DFT results

formula  system  theory  remark  log10 of the uptake rate on Mo(110) over that on HfO2 (150 °C)  log10 of the uptake rate on Mo(110) over that on HfO2 (250 °C)  log10 of the uptake rate on Mo(110) over that on HfO2 (350 °C)
bare Mo(110) vs. a-HfO2 (6.7 OH/nm²)  initial uptake of trimethylindium with no inhibitor, precursor supplied at 10 Pa  transition-state theory on r²SCAN+rVV10 (no better than guessing on published processes)  this method missed its lab check on sticking probabilities; first steps on ideal surfaces, not a film's selectivity; one patch of a glass that a learned potential made; this approach missed its lab check on selectivity; uptake on Mo(110) may be too high  0.0  0.0  0.0